Simulation summary

| Formula | Space group | System | Method | Remark | Substitutional energy [eV] |
|---|---|---|---|---|---|
| Mg3Pb5S7Se | Cm | Te substituting for S (site 7 of 7), 1 in 21 | optPBE-vdW | doubtful: it includes the strain energy of another functional's geometry | 1.14 |
| rhombohedral Hf3NbMo2N6 | R3 | hafnium-site tungsten (W_Hf) (site 3 of 3), 1 in every 12 substituted | PET-MAD-S 1.6 (machine-learned potential) | - | 2.73 |
| monoclinic In6AlP3As4 | Cm | arsenic-site silicon (Si_As) (site 4 of 4), 1 in every 12 substituted | PET-MAD-S 1.6 (machine-learned potential) | - | 1.27 |
| MgRh6Si4 | P-6m2 | Sb substituting for Si (9-fold site), 1 in 12 | PET-OMAD-S (machine-learned potential) | - | 1.95 |
| V5Se4 | I4/m | Sb substituting for V (12-fold site), 1 in 15 | BEEF-vdW | doubtful: it includes the strain energy of another functional's geometry | 3.28 |
| lenaite (silver iron sulfide) | - | silver-site lead (Pb_Ag), 1 in every 16 substituted | vdW-DF-cx | doubtful: it includes the strain energy of another functional's geometry | -0.46 |
| monoclinic HfMoPt4Si6 | Pm | silicon-site germanium (Ge_Si) (next to 2 Hf, 2 Mo and 2 Pt), 1 in every 12 substituted | PBEsol | - | 0.45 |
| rhombohedral Sc2Zn2O5 | R3m | scandium-site yttrium (Y_Sc) (5-fold site), 1 in every 8 substituted | r2SCAN+rVV10 | doubtful: it includes the strain energy of another functional's geometry | 1.25 |